Simulation summary

Task: estimate the r²SCAN+D3(BJ) result for In5Sn3 in P4/mmm.
Answer: density of states within about 0.4 eV of the Fermi level 0.446 states/eV per atom

Task: estimate the DFT (LDA) result for CoGe3Hf3Pt2 in #38.
Answer: density of states within about 0.4 eV of the Fermi level 0.582 states/eV per atom